Na4Tl15Te20 (space group No. 5)
functional: r²SCAN+rVV10
volume: 33 Å³ per atom

ZrBeSi (space group P63/mmc)
functional: r²SCAN
density: 4.89 g/cm³
energy above competing phases: -106 meV/atom
cohesive energy: 5.50 eV/atom
states at Fermi level: 0.12 per eV per atom
experiment: density = 4.95 g/cm³ (filled NiAs type, X-ray diffraction)

NiAgSn2 (space group P-3m1)
functional: r²SCAN
formation energy: -0.1 eV per atom

layered α-LiAlO2
functional: r²SCAN
formation energy: -3.0 eV per atom
experiment: LiAlO2 (phase not stated): formation enthalpy = -1188.7 kJ/mol, or -3.0799 eV/atom (298 K)